the SiHCl3 adsorbate on a tetragonal MoSi2(112) slab with Si termination and a pre-existing Mo adlayer of 19.4 atoms nm⁻² (periodic surface cell of 1.24 square nanometres) was studied in optB88-vdW//rev-vdW-DF2 (remark: the same calculation in rev-vdW-DF2 missed its lab check on clean surfaces; an adsorbed state may be short-lived; it may split as it lands), where its energy of adsorption (negative = exothermic) equals -1.22 eV.